Computed values

According to HISS, a Sc atom occupying a Ti lattice site in anatase titanium(IV) oxide (space group I4₁/amd, tetragonal) (net magnetization 0 μB (q = +1), 1 μB (q = 0)) (remark: the same atoms are lower as another defect; the spin is unsure; may be a broken-symmetry spin state; the carrier changes its orbital on the way; the host also self-traps holes; from an extrapolated curve; such barriers missed their lab check, and real ones can be far lower) has an E_b,p (classical, CC diagram, q = 0 before capture) of 0.02 eV.

According to HSE06, Sn on P's site in zinc-blende GaP (space group F-43m) (net spin 2 μB at charge +1 and 1 μB at charge 0) (remark: the spin is unsure; the carrier changes its orbital on the way; from an extrapolated curve; such barriers missed their lab check, and real ones can be far lower) has an E_b,p (classical, CC diagram, q = 0 before capture) of 0.01 eV.